First-principles data

hydroxylated α-cristobalite SiO2(101) (4.9 OH/nm², single silanols), etch step (*CH2)(*O)2SiF + CH3F(g) → (*CH2)(*O)SiF2 + *OCH3 (CH3F breaking the Si-O back bond; CH2 in place of one of the site's O neighbours), 1.63 nm² cell | r2SCAN+rVV10 (remark: this method missed its lab check on barriers; a lower path may exist) | activation barrier (from the adsorbed state): 3.32 eV | transition-state energy (relative to the separated reactants): 2.88 eV | reverse barrier: 2.08 eV